Calculated properties

Q: What does DFT (r2SCAN) give for orthorhombic Y1 Zr3 (space group #59)?
A: The ε″ (interband, 3 eV) is 15 and the ε″ (interband, 5 eV) is 5.8.